Computed values

Crystal  Space group  System  Method  Remark  Result  measured
laurionite-type HIOPb  -  electron self-trapping  DFT-r2SCAN  -  stabilisation energy of the self-trapped state 0.05 eV; energy level below the conduction band minimum 0.70 eV; strain energy of the distorted lattice 0.65 eV  -
BiPbPd$_{2}$  Cm  (11$\bar{1}$) surface plane, terminated by Pb over Pd and, on the other side, terminated by Bi over Pd  DFT-r2SCAN  -  averaged surface energy E$_{surf}$ 0.68 J m⁻²; mean tensile surface stress averaged over in-plane directions 1.1 N/m  -
Si$_{2}$TeZr$_{5}$  I4/mcm  (101) surface plane, terminated by a half layer of Zr over Zr and Si  DFT-r2SCAN  -  surface energy γ 1.99 J m⁻²  -
N$_{3}$ScW  R3c  manganese dopant on a scandium site (Mn$_\text{Sc}$)  r2SCAN with HSE06 band edges  -  unpaired electron number in the q = +5 state 1; unpaired electron number in the q = +4 state 0.00; unpaired electron number in the q = +1 state 3; unpaired electron number in the q = -1 state 5  -
fluorite-type CaF$_{2}$  Fm$\bar{3}$m  V$_\text{Ca}$-mediated Mg$_\text{Ca}$ diffusion, 2- charge state  DFT-r2SCAN  -  E$_{m}$ (3D) 1.70 eV; highest transition-state energy among solute hops 1.33 eV  -
iridarsenite (As$_{2}$Ir)  -  neutral iridium monovacancy (V$_\text{Ir}$), Ir-rich chemical potentials  DFT-r2SCAN  -  unrelaxed formation energy E$_{f}$ 4.74 eV; change in total magnetic moment 1 μB  -
Rh2TeO6  P42/mnm  (001) surface, ending in half a plane of TeO2 over RhO2  DFT-r2SCAN  -  E$_{vac}$ − E$_{F}$ 5.48 eV  -
AgCuS  Pnma  Ag on Cu's site, in the growth that favours it most  r2SCAN with HSE06 band edges  -  formation energy in the 0 charge state with the Fermi level at the valence band maximum 0.24 eV; formation energy in the -2 charge state with the Fermi level at the valence band maximum 3.10 eV  -
KBiP2S7  P2_1/c  (110) slab, top layer S, then S  r2SCAN+rVV10  -  surface energy γ 0.26 J m⁻²  -
C$_{4}$H$_{2}$Cl$_{2}$N$_{4}$O$_{2}$  C2/c  sulfur dopant on an oxygen site (S$_\text{O}$), 8f site at (0.02, 0.16, 0.08), in equilibrium with the host's decomposition products  r2SCAN+rVV10 with HSE06 band edges  further charges may be stable  formation energy in the +1 charge state with the Fermi level at the valence band maximum -0.17 eV; formation energy in the 0 charge state with the Fermi level at the valence band maximum -0.02 eV  -
Ag$_{2}$HgSe$_{2}$SnTe$_{2}$  Fmm2  (010) surface plane, terminated by HgSnSe$_{2}$ over Ag$_{2}$Te$_{2}$ and, on the other side, terminated by Ag$_{2}$Te$_{2}$ over HgSnSe$_{2}$  r2SCAN+rVV10  -  averaged surface energy E$_{surf}$ 0.44 J m⁻²; mean tensile surface stress averaged over in-plane directions 0.9 N/m  -
AuInS  P21/c  F on S's site  DFT-HSE06  -  transition level ε(0/1+) measured from the VBM 1.37 eV; transition level ε(0/1+) measured down from the CBM 0.02 eV  -
Ba3In2P4  C2/c  In on P's site, site 8f at 0.12 0.33 0.03, in the growth that favours it most  r2SCAN+rVV10 with HSE06 band edges  further charges may be stable  formation energy in the +4 charge state with the Fermi level at the valence band maximum 1.39 eV; formation energy in the +3 charge state with the Fermi level at the valence band maximum 1.65 eV; formation energy in the +2 charge state with the Fermi level at the valence band maximum 1.53 eV; formation energy in the +1 charge state with the Fermi level at the valence band maximum 1.66 eV; formation energy in the 0 charge state with the Fermi level at the valence band maximum 2.12 eV; formation energy in the -1 charge state with the Fermi level at the valence band maximum 2.91 eV  -
NiO$_{6}$Pt$_{2}$  P$\bar{3}$1m  (10$\bar{1}$0) surface plane, terminated by a half layer of NiO$_{2}$ over PtO$_{2}$  DFT-r2SCAN  -  sphere-integrated magnetic moment of the topmost nickel atoms 1.04 μB  -
BiMn$_{7}$O$_{12}$  Cm  -  DFT-r2SCAN  -  net magnetization 1.40 μ_B/atom  -
CuAu-ordered AlAs$_{2}$In  P$\bar{4}$m2  antisite indium on the aluminum sublattice (In$_\text{Al}$), Δμ at the growth limit of lowest defect ΔH$_{f}$  r2SCAN+rVV10 with HSE06 band edges  -  formation energy for E$_{F}$ in the middle of the band gap -0.01 eV  -
Sm  Fm-3m  (111) surface, ending in Sm over Sm  DFT-r2SCAN  -  E$_{vac}$ − E$_{F}$ 3.22 eV  Sm (rhombohedral, R-3m): work function = 2.7 eV
Ag$_{3}$N$_{5}$O$_{6}$  Cmc2$_{1}$  silver vacancy (V$_\text{Ag}$) diffusion, ion charge: 1, path: the easiest that leads in all three directions  r2SCAN on a learned potential's paths  -  migration energy for three-dimensional diffusion 0.85 eV  -
corundum Al$_{2}$O$_{3}$  -  V$_\text{O}$-mediated F$_\text{O}$ diffusion, 3+ charge state  DFT-r2SCAN  The guest and the vacancy have formal charges of one sign, so they may repel, and be kept together only by the definition; this method missed its lab check  E$_{m}$ (3D) 1.55 eV  -
Sr2CuWO6  I4/m  (112) surface, ending in half a plane of O over O  DFT-r2SCAN  -  surface energy γ 0.95 J m⁻²  -
AlO$_{4}$Ta  I4$_{1}$md  tantalum monovacancy (V$_\text{Ta}$)  r2SCAN with HSE06 band edges  further charges may be stable  unpaired electron number in the q = -5 state 0.00  -
Al$_{3}$InP$_{4}$  P$\bar{4}$3m  (110) surface plane, terminated by P over 2 Al, from the bulk band edges  DFT-HSE06  -  ionisation energy 6.13 eV  -
B2 AgY  -  (110) surface plane, terminated by AgY over AgY  DFT-r2SCAN  -  Y surface-atom displacement along the outward normal, referenced to the slab center 0.02 Å; Ag surface-atom displacement along the outward normal, referenced to the slab center -0.22 Å  -
Cs$_{2}$I$_{5}$Li$_{3}$  C2/m  (010) surface plane, terminated by Cs2I5Li3 over Cs2I5Li3  r2SCAN+rVV10  -  surface energy γ 0.21 J m⁻²  -